- aqueous-phase scission of the silicon–nitrogen bond in Si(CH3)(OH)2-NHSiH3 (a molecular model for SiCN) by H3PO4, 3 extra explicit H2O, [etchant] = 1 M, associative pathway: LC-ωPBE-D3(BJ)/SMD//B3LYP-D4 (remark: this method missed its lab check; ωB97M-V's Si-N barriers are far below those from measured etch rates) Gibbs energy barrier at 25 °C (largest rise from the reactants or any minimum reached first) 44.5 kJ/mol, log10 of the Eyring rate per bond in s⁻¹ (25 °C, 1 mol/L of etchant) 5.0